Calculated properties

compound, symmetry, system, theory, remark, result
MoW₄TaAs₆, P3m1, uniaxial strain ∥ [0001]: -0.8%, r²SCAN, -, "density of states within about 0.4 eV of the Fermi level 0.935 states/eV per atom; energy relative to the unstrained cell 0.581 meV/atom; uniaxial stress, positive in tension -1.738 GPa"
RuMoS4Cl, P4/nmm, -, rVV10, -, volume 23.8 Å³ per atom
AgC6F5, Cmcm, +2.25% shear strain between [001] and [100], G0W0+BSE, -, energy of the lowest bright exciton 4.099 eV; refractive index at 589 nm with excitons 1.833
PbSi₂Ge₃, F222, -, PBEsol, -, density of states within about 0.4 eV of the Fermi level 0.111 states/eV per atom; energy relative to the C2221 order 20.07 meV/atom
Al₃CrCd₂O₈, R-3m, -, PET-OMat-S (machine-learned potential), -, shear modulus (Hill average) 70.13 GPa; Young's modulus (Hill average) 185.0 GPa; elastic constant C11 270.1 GPa; elastic constant C12 110.3 GPa; elastic constant C13 113.5 GPa; elastic constant C33 325.5 GPa
strontium tungsten oxide, I4₁/amd, -, GW (G0W0@r2SCAN), -, computed band gap 7.30 eV
BaSrO2, P4/mmm, -, rigid-ion Morse (force field), -, volume 19.0 Å³ per atom
niobium hemicarbide, P-3m1, "biaxial ε∥ = +2%, (11-20) plane", LDA, -, density of states within about 0.2 eV of the Fermi level 0.472 states/eV per atom; mean Fermi velocity 2.744 10⁵ m/s
W₅Se₈, C2/m, -, PBEsol, -, volume 19.2 Å³ per atom
ordered Cd₀.₅Zn₀.₅Se₀.₇₅Te₀.₂₅, P3m1, -, PBEsol0, -, computed band gap 1.34 eV
Hg₂CdS₂Se, Cmc2₁, external pressure of 4.5 GPa, HSE06, -, computed smallest direct gap 0.954 eV
manganese diboride, P6/mmm, uniaxial strain ∥ [0001]: +1.2%, PBEsol, -, "uniaxial stress, positive in tension 3.480 GPa"
Sc2TiGe, Cmcm, -, PBEsol, doubtful: it relaxed to a cell whose proportions differ from the given one's by over 8%, bulk modulus 91 GPa
NiCoCu₆, P-6m2, -, PBEsol+SOC, -, computed band gap 0.00 eV
C₁₂H₁₄N₄O₂, P2₁/c, external pressure of 4.5 GPa, r2SCAN+D3(BJ), -, electron effective mass 1.92 electron masses
Ca2SnO4, Pbam, +1.5% biaxial strain in the (010) plane, LAK, -, "energy relative to the unstrained cell 3.474 meV/atom; mean in-plane stress, positive in tension 3.226 GPa"